DFT results

CuLiMnO4 [Imma], (110) facet by r2SCAN (remark: on (110), N next to Mn, H to Mn and O) => r²SCAN barrier height ΔE‡ for dissociating adsorbed NH3 0.70 eV, r2SCAN saddle-point energy for NH3 dissociation -0.466 eV
In5ZnZr6 [Cmmm], (010) facet by r2SCAN (remark: on (010), next to Zr) => r²SCAN barrier height ΔE‡ for dissociating adsorbed NH3 1.24 eV, NH3 dissociation barrier starting from the gas-phase molecule at the r2SCAN level 0.03 eV, adsorption energy ΔE_ads of NH3 dissociated into neighboring fragments, calculated with r2SCAN -1.32 eV, r2SCAN saddle-point energy for NH3 dissociation 0.026 eV